Simulation summary

* Sr3ZnSb2O9 in P-3m1: HSE06 computed Eg^dir 2.67 eV
* orthorhombic perovskite SrZrO₃ in Pnma, No. 62: HSE06 computed Eg^dir 5.36 eV, calculated density 5.46 g/cm³, E_hull (compound itself excluded from the hull) -35 meV per atom; vs expt.: density 5.52 g/cm³ (theoretical (X-ray) density, alternative report)
* (111) P₄O₃S₆ surface in P2₁/m, No. 11: r2SCAN+D4 specific surface energy 0.1 J/m2
* CdAlSbTe in R3m: r2SCAN+rVV10 E_form -0.4 eV per atom
* FeGa₆Sn₂ in Amm2, No. 38: r²SCAN net spin moment 0.0 μ_B/atom
* MnCo4Ga5 in P4/mmm: r²SCAN shear modulus G 76 GPa, modulus of elasticity 196 GPa
* (112̄6) Ti₅TaOs₄ surface in R3̄m, No. 166: r²SCAN specific surface energy 2.9 J/m2
* BaCd in Pm3̄m, No. 221: r²SCAN E_form -0.3 eV per atom
* Ho₃CuGeS₇ in P6₃, No. 173: HSE06 (remark: 4f levels left out) computed Eg^dir 2.77 eV
* HfMn₆Sn₆ in P6/mmm, No. 191: r2SCAN+DMFT at 600 K with a fixed double counting spectral weight on magnetic ions normalised to the total at the poorer edge of the DMFT energy gap, assigned 0 if there is no gap or a broad band sets it 0.00 %, mean long-time local moment on manganese in dynamical mean-field theory 2.80 μ_B
* Ag6SbF12 in R-3: r²SCAN E_form -1.6 eV per atom
* Th₃Pd₂Ge₄ in C2/m, No. 12: r²SCAN net spin moment 0.0 μ_B/atom
* β-ZrNI: r2SCAN+rVV10 calculated density 6.10 g/cm³, E_hull (compound itself excluded from the hull) 13 meV per atom, atomisation energy per atom 5.73 eV per atom; vs expt.: ZrNI (FeOCl type, Pmmn): density 5.31 g/cm³ (X-ray density, X-ray powder diffraction)
* BaIn6 in P4/nbm, (102) surface: r²SCAN (remark: perhaps lowered by a distortion) specific surface energy 0.6 J/m2
* antiperovskite Sr₃PN in Pm3̄m, No. 221: r2SCAN+rVV10 net spin moment 0.0 μ_B/atom
* MnCoGa in I4mm, No. 107: PBEsol+DMFT at 600 K with a fixed double counting spectral weight on magnetic ions normalised to the total at the poorer edge of the DMFT energy gap, assigned 0 if there is no gap or a broad band sets it 0.00 %
* Ca₂PdSi in P2₁/m, No. 11: revTPSS calculated density 3.68 g/cm³, Fermi-level density of states 0.49 per eV per atom
* tetragonal TlInTe₂ in I4/mcm, No. 140: r2SCAN+rVV10 energy released on O₂ uptake 4.57 eV per molecule, relative mass taken up as O₂ in the first step 4.2 %
* Bi₂O₂(SO₄) in C2/c, No. 15, (001) surface: r2SCAN+rVV10 specific surface energy 0.6 J/m2
* SrMg₂Ga₂N₄ in Cm, No. 8: AFQMC on cohesion (against r2SCAN) change in cohesive energy on going from DFT to auxiliary-field QMC 0.00 eV per atom
* Mg2Cd3TeS4 in P21, (10-1) surface: r²SCAN specific surface energy 0.4 J/m2
* Sc₆Ga₂O in Fm3̄m, No. 225: r²SCAN largest site-resolved magnetic moment 0.28 μ_B, volume magnetization μ0M 0.26 T, absolute DOS spin polarization at EF 71 %, energy change from FM to the most stable non-FM ordering 5 meV per magnetic atom
* Ni₅Zn₃ in Cmmm, No. 65: r²SCAN E_form -0.2 eV per atom
* Sr₂NiNbO₆ in Fm3̄m, No. 225: r²SCAN shear modulus G 63 GPa, modulus of elasticity 168 GPa
* Rh₅AgZn₆ in Immm, No. 71: r²SCAN V/N 14 Å³/atom
* Ti2NbPd in Fm-3m, (110) surface: r²SCAN specific surface energy 2.0 J/m2
* (101̄0) NaSrP surface in P6̄2m, No. 189: r²SCAN specific surface energy 0.8 J/m2
* NiPtSi₂ in P2₁/m, No. 11: PBEsol+DMFT at 600 K with a fixed double counting, paramagnetic band gap of the paramagnetic state from DMFT 0.0 eV, effective mass enhancement from dynamical mean-field theory 1.11, Sommerfeld constant per formula unit calculated within DMFT 3.8 mJ/(mol K²), largest equal-time local moment along one axis in DMFT 0.98 μ_B, largest long-lived local moment of the paramagnet along a single axis from dynamical mean-field theory 0.04 μ_B
* Ni2Rh in I4/mmm: r²SCAN shear modulus G 112 GPa, modulus of elasticity 289 GPa
* (0001) DyMn₆GaGe₅ surface in P6̄m2, No. 187: r²SCAN specific surface energy 1.2 J/m2
* SrRh₂H₇ in Cmmm, No. 65: r²SCAN V/N 9 Å³/atom
* ZrNF in R3̄m, No. 166: r²SCAN bulk modulus K 48 GPa